Computed values

orthorhombic Hf2CuSi4 (Cmcm), (021) surface plane by DFT-PBEsol -> E_surf 2.0 J/m^2
orthorhombic Li5Mg (Amm2) by r2SCAN+rVV10 -> density ρ 0.79 g/cm³, E_compound − E_competing phases 5 meV/atom, atomisation energy per atom 1.67 eV per atom, DOS at the Fermi level 0.43 per eV per atom
Bi3O4Cl (C2/c) by DFT-r2SCAN -> shear modulus μ 22 GPa, Young's modulus 57 GPa
tetragonal Nb7W (I4/mmm), (114) surface plane by DFT-r2SCAN (remark: on (114), next to Nb) -> H2O dissociation barrier relative to the adsorbed molecule at the r2SCAN level 0.16 eV
rhombohedral ZnInAsSe (R3m), (11-20) surface plane by r2SCAN+rVV10 -> E_vac − E_CBM (semilocal DFT) 4.55 eV, E_vac − E_VBM (semilocal DFT) 5.17 eV
orthorhombic Y3Ag4Al4 (Immm) by DFT-r2SCAN -> density ρ 5.86 g/cm³, E_compound − E_competing phases 83 meV/atom, atomisation energy per atom 3.84 eV per atom, DOS at the Fermi level 0.75 per eV per atom
monoclinic Cd2Si2As3P (C2) by DFT-HSE06 -> calculated smallest direct gap 1.74 eV, calculated energy gap including spin-orbit interaction 1.70 eV
GdCo2B2 (I4/mmm) by DFT-r2SCAN -> shear modulus μ 109 GPa, Young's modulus 264 GPa
CsCdBi (P4/nmm), (001) surface by RPBE (remark: relaxed again to a c axis 7% longer than its try's) -> RPBE adsorption energy of CO -0.10 eV, RPBE adsorption energy of COOH 0.30 eV, RPBE adsorption energy difference (CO minus COOH) -0.40 eV
wurtz-kesterite CZSiS by DFT-HSE06 -> calculated smallest direct gap 3.11 eV; vs expt.: Cu2ZnSiS4 (wurtz-stannite, Pmn21): smallest direct gap 3.39 eV (single crystal, E perpendicular to c, extrapolated to 0 K, piezoreflectance)
Ag16Sn7TcTe8S16 (Fmm2) by r2SCAN+rVV10 -> density ρ 5.49 g/cm³, E_compound − E_competing phases 97 meV/atom, atomisation energy per atom 3.36 eV per atom
tetragonal K2PdF5 (P4/mmm) by r2SCAN+rVV10 -> density ρ 3.40 g/cm³, E_compound − E_competing phases 37 meV/atom, atomisation energy per atom 3.69 eV per atom
cubic Bi24SnGeO40 (P23) by r2SCANh -> atomic volume 16 Å^3/atom
orthorhombic Ta2Nb3 (Fmmm), interstitial phosphorus atom (P_i) by DFT-r2SCAN (remark: sensitive to the k-mesh) -> interstitial phosphorus binding energy 0.77 eV
P4N3Cl11 (R3) by derived from HSE06, and from the study of self-trapping (r2SCAN+rVV10, with the carrier's self-interaction removed), with any spin-orbit correction -> calculated conduction band minimum relative to the small hole polaron level, with any spin-orbit correction to Eg 2.01 eV
InGa3O6 (P-1), O vacancy by r2SCAN, against HSE06's band edges -> depth of the V_O donor level below the conduction band edge 1.20 eV, trap depth of the deepest defect level, relative to the nearest band edge 1.20 eV
monoclinic MgGeBr4 (P2/m), (10-2) surface plane by r2SCAN+rVV10 -> E_surf 0.2 J/m^2
tetragonal PdSi (palladium monosilicide) (P4/nmm) by DFT-r2SCAN -> net spin moment 0.0 μ_B/atom
orthorhombic Pd5AuBi2 (Pmma) by DFT-r2SCAN -> net spin moment 0.0 μ_B/atom
monoclinic Cu2MnTe3 (P2_1/m) by r2SCAN+rVV10 -> net spin moment 0.6 μ_B/atom
Nb3N2 (Immm) by DFT-r2SCAN -> atomic volume 12 Å^3/atom
triclinic Ti3O(CO3)5 (P1) by r2SCANh -> calculated bandgap energy 3.3 eV
Zr7Pt10H (Cmce), no spin by DFT-r2SCAN -> formation energy from the elements -1.1 eV per atom
orthorhombic Ge4TeSe3 (Pmn2_1), antimony-on-tellurium substitution (SbTe) by a hydrogen-like model (on r2SCAN+rVV10's band mass) (remark: a hydrogen-like estimate) -> acceptor energy level EA measured from the top of the valence band 0.00 eV, trap depth of the deepest defect level, relative to the nearest band edge 0.00 eV